Calculated properties

Calculations on the (111) surface of fluorite-type CoSi2 (space group Fm-3m) (6.1 Å film) with PBE (remark: doubtful: it includes the strain energy of another functional's geometry) yield a surface energy of 1.42 J/m².
With PBE, we obtain for the (110) surface of rock-salt SrS (space group Fm-3m) (film thickness 12.7 Å) a surface energy of 0.81 J/m².
Calculations on the (001) surface of MgTiN2 (space group Pnma) (film thickness 3.6 Å) with r2SCAN (remark: doubtful: it includes the strain energy of another functional's geometry) yield a surface energy of 1.54 J/m².
Calculations on the (100) surface of NaYBi (space group I4/mmm) (4.5 Å film) with MACE-MPA-0 (machine-learned potential) yield a surface energy of 0.60 J/m².
Calculations on the (110) surface of Cu (film thickness 6.3 Å) with r2SCAN (remark: doubtful: it includes the strain energy of another functional's geometry) yield a surface energy of 1.79 J/m². Measurements on Cu (Fm-3m) find a mean surface energy of 1.78 J/m².
Calculations on the (100) surface of CoNiCu (space group Imm2) (film thickness 3.7 Å) with PBEsol yield a surface energy of 2.47 J/m².
With vdW-DF2, we obtain for the (110) surface of thortveitite-type In2Ge2O7 (space group C2/m) (film thickness 10.5 Å) (remark: doubtful: it includes the strain energy of another functional's geometry) a surface energy of 0.62 J/m².
Calculations on the (001) surface of Mo (film thickness 4.7 Å) with PBE yield a surface energy of 3.44 J/m². When Mo (bcc, Im-3m) is measured, the mean surface energy is 2.2 J/m².
With PBE, we obtain for the (010) surface of Sc4AlGaN6 (space group C2/m) (film thickness 9.2 Å) (remark: doubtful: it includes the strain energy of another functional's geometry) a surface energy of 2.42 J/m².
Calculations on the (101) surface of Zr2Ni (space group I4/mcm) (film thickness 10.0 Å) with PBE (remark: doubtful: it includes the strain energy of another functional's geometry) yield a surface energy of 1.92 J/m².
With PBE+SOC, we obtain for the (100) surface of ε-HfH2 (space group I4/mmm) (film thickness 8.7 Å) a surface energy of 1.87 J/m².
With PBE, we obtain for the (11-20) surface of Al3NPAs (space group P3m1) (film thickness 5.5 Å) (remark: doubtful: it includes the strain energy of another functional's geometry) a surface energy of 0.55 J/m².